- V$_2$BaF$_6$ (11$\bar{2}$0) surface in P$\bar{3}$1m, trigonal, 11.0 Å thick: DFT (r2SCAN) (remark: not the ground state) calculated bandgap 1.18 eV
- PtS$_2$Cl$_2$ in C2/m, monoclinic: TASK calculated bandgap 0.89 eV